At the r2SCAN ΔSCF on r2SCAN+rVV10 geometries level, a Mo atom (bonded to 6 F, and to O of the surface) of intact adsorbed MoF6 on clean wurtzite ZnO(10-10) (adsorbed at an areal density of 0.75/nm²) (remark: not checked against measurements; at best metastable, as a reacted form is lower; a bond of the surface opens; less sure for a transition metal in a compound) shows a Mo 3d5/2 BE shift, initial-state part (reference: Mo bonded to 6 F in gas-phase MoF6) of -1.66 eV.
According to r2SCAN ΔSCF on r2SCAN+rVV10 geometries, a Mo atom (in F6Mo; bonded to 6 F, and to Ge of the surface) of reacted MoF6 (split into F5Mo (on Ge) and F (on Si)) on Si0.5Ge0.5(100) with all dimers as OH–Si–Ge–H, alternating in orientation along the row (adsorbed at an areal density of 0.82/nm²) (remark: not checked against measurements; one random arrangement of the alloy; other products may be lower; functionals disagree widely; less sure for a transition metal in a compound) has a Mo 3d5/2 BE shift, initial-state part (reference: Mo bonded to 6 F in gas-phase MoF6) of -3.12 eV.